Compound  Symmetry  System  Functional  Remark  Minimum principal value of the onsite force-constant tensor Φii of the bromine atom [eV/Å²]  Middle eigenvalue of the on-site force-constant matrix of Br [eV/Å²]  Maximum principal value of the onsite force-constant tensor Φii of the bromine atom [eV/Å²]
diamond cubic Si  Fd-3m  Br on Si's site, charge +2, 1 unpaired electron  DFT-r2SCAN  rough, as an atom is too loosely held to be harmonic  1.5  1.5  2.5